crystal  space group  theory  surface formation energy [J/m2]
(100) LaFeC2 surface  Amm2  r²SCAN  1.5
(211) BePt4S5 surface  P42/m  r²SCAN  0.8
(102) POBr surface  P212121  r2SCAN+rVV10  0.1
(11-21) BeZrN2 surface  P3m1  r²SCAN  1.5